Calculated properties

HSE06 on r2SCAN geometries predicts that a Ga atom (bonded to 6 O at 1.95 to 2.13 Å) in amorphous form of Ga2O3 (defect-free, melt-quenched sample 5) (remark: such values missed their lab check; a learned potential made the glass; the sign means little, as η is near 1) has a ⁷¹Ga quadrupolar coupling constant C_Q of -4.2 MHz.
r2SCAN meta-GGA gives a Ga atom (bonded to 5 O at 1.87 to 2.20 Å) in amorphous In-Ga-Zn oxide (In:Ga:Zn = 1:4:1) (defect-free, quenched sample 8) (remark: such values missed their lab check; a learned potential made the glass) a ⁷¹Ga quadrupolar coupling constant C_Q of 22.2 MHz and an asymmetry parameter η of the electric field gradient tensor of 0.81.
HSE06 on r2SCAN geometries gives a Ga atom (bonded to 4 O; 3.96 Å from the defect) at interstitial H (charge -1; as a hydroxyl; nearest metals Ga at 2.6 Å, Ga at 2.6 Å, Ga at 2.8 Å, Ga at 3.4 Å and Zn at 3.4 Å) in a-InGaZnO (In:Ga:Zn = 2:3:1) (remark: such values missed their lab check; a learned potential made the glass; it may ionize in a larger cell; metals trap two of the electrons, and in HSE06 such forms are almost never as stable as charge +1) a ⁷¹Ga quadrupolar coupling constant C_Q of 17.8 MHz.
LAK on r2SCAN geometries predicts that a Ga atom (bonded to 4 O; 3.74 Å from the defect) at an O vacancy with one H 3.0 Å away (charge -1; as H on metal; the missing O was bonded to 2 Ga and 2 Zn; the metals nearest to the vacant site are Ga at 1.1 Å, Ga at 1.7 Å, Zn at 2.5 Å, Ga at 3.2 Å and Zn at 3.4 Å) in amorphous GaZnO_x (Ga/Zn = 2/1) (remark: such values missed their lab check; a learned potential made the glass; metals trap two of the electrons; includes a lasting rearrangement of the glass) has a ⁷¹Ga quadrupolar coupling constant C_Q of -18.7 MHz.
HSE06 on r2SCAN geometries gives a Ga atom (bonded to 4 O; 3.10 Å from the defect) at interstitial H (charge -1; as H on metal; nearest metals Ga at 1.7 Å, Zn at 1.7 Å, Ga at 3.0 Å, Ga at 3.1 Å and Ga at 3.2 Å) in amorphous GaZnO_x (Ga/Zn = 5/1) (remark: such values missed their lab check; a learned potential made the glass; usually not the lowest form at this charge; includes a lasting rearrangement of the glass) a ⁷¹Ga quadrupolar coupling constant C_Q of -14.2 MHz.
LAK on r2SCAN geometries gives a Ga atom (bonded to 4 O; 3.65 Å from the defect) at an O vacancy holding one H (charge -1; as H on metal; the missing O was bonded to 1 In and 2 Ga; nearest metals Ga at 1.6 Å, Ga at 2.0 Å, In at 2.2 Å, Ga at 3.3 Å and Ga at 3.3 Å) in amorphous InGaO_x (In/Ga = 1/5) (remark: such values missed their lab check; a learned potential made the glass; metals trap two of the electrons, and in HSE06 such forms are almost never as stable as charge +1) a ⁷¹Ga quadrupolar coupling constant C_Q of 7.9 MHz.
r2SCAN meta-GGA predicts that a Ga atom (bonded to 4 O at 1.83 to 1.87 Å) in a-InGaZnO (In:Ga:Zn = 1:3:6) (defect-free, melt-quenched sample 5) (remark: such values missed their lab check; a learned potential made the glass) has a ⁷¹Ga quadrupolar coupling constant C_Q of -12.9 MHz and an asymmetry parameter η of the electric field gradient tensor of 0.75.
HSE06 on r2SCAN geometries predicts that a Ga atom (bonded to 4 O; 3.02 Å from the defect) at interstitial H (charge -1; as a hydroxyl; nearest metals Ga at 2.6 Å, Ga at 2.7 Å, In at 2.9 Å, Ga at 3.0 Å and Ga at 3.4 Å) in amorphous form of InGaZnO4 (remark: such values missed their lab check; a learned potential made the glass; metals trap two of the electrons, and in HSE06 such forms are almost never as stable as charge +1; includes a lasting rearrangement of the glass) has a ⁷¹Ga quadrupolar coupling constant C_Q of -29.4 MHz.
r2SCAN meta-GGA gives a Ga atom (bonded to 5 O; 2.94 Å from the defect) at interstitial H (charge -1; as a hydroxyl; nearest metals Zn at 2.3 Å, Zn at 2.4 Å, Ga at 2.6 Å, Zn at 2.9 Å and Ga at 2.9 Å) in amorphous GaZnO_x (Ga/Zn = 1/1) (remark: such values missed their lab check; a learned potential made the glass; metals trap two of the electrons; includes a lasting rearrangement of the glass) a ⁷¹Ga quadrupolar coupling constant C_Q of 14.7 MHz and an asymmetry parameter η of the electric field gradient tensor of 0.76.
r2SCAN meta-GGA gives a Ga atom (with a share of the trapped electrons; neighbours O at 1.83, 1.88 and 1.95 Å; nearest metal In at 2.63 Å; 2.48 Å from the defect) at an O vacancy (charge 0; the missing O was bonded to 1 In, 1 Ga and 1 Zn; nearest metals Zn at 2.1 Å, In at 2.3 Å, Ga at 2.5 Å, Ga at 2.6 Å and Zn at 3.2 Å) in amorphous In-Ga-Zn oxide (In:Ga:Zn = 3:2:1) (remark: such values missed their lab check; a learned potential made the glass; the sign means little, as η is near 1) a ⁷¹Ga quadrupolar coupling constant C_Q of 13.9 MHz and an asymmetry parameter η of the electric field gradient tensor of 0.84.
LAK on r2SCAN geometries predicts that a Ga atom (bonded to 4 O; 3.43 Å from the defect) at an O vacancy (charge 0; the missing O was bonded to 3 Ga; nearest metals Ga at 1.6 Å, Ga at 2.0 Å, Ga at 2.1 Å, In at 3.3 Å and Ga at 3.4 Å) in amorphous InGaO_x (In/Ga = 1/2) (remark: such values missed their lab check; a learned potential made the glass; includes a lasting rearrangement of the glass) has a ⁷¹Ga quadrupolar coupling constant C_Q of 19.8 MHz.
HSE06 on r2SCAN geometries gives a Ga atom (bonded to 4 O at 1.80 to 1.88 Å) in amorphous InGaO_x (In/Ga = 2/1) (defect-free, melt-quenched sample 3) (remark: such values missed their lab check; a learned potential made the glass) a ⁷¹Ga quadrupolar coupling constant C_Q of 22.9 MHz.
r2SCAN meta-GGA predicts that a Ga atom (bonded to 4 O at 1.80 to 1.88 Å) in amorphous InGaO_x (In/Ga = 1/1) (defect-free, melt-quenched sample 5) (remark: such values missed their lab check; a learned potential made the glass) has a ⁷¹Ga quadrupolar coupling constant C_Q of 12.8 MHz and an asymmetry parameter η of the electric field gradient tensor of 0.48.